Computed values

With r2SCAN with semicore states, we obtain for an O atom (bonded to 3 In and 1 Ga at 1.91 to 2.51 Å) in a-InGaZnO4 at a low density of 5.24 g/cm³ (undefected host, quenched structure no. 2) (remark: such values missed their lab check; a learned potential made the glass) a ¹⁷O quadrupolar coupling constant C_Q of 3.33 MHz.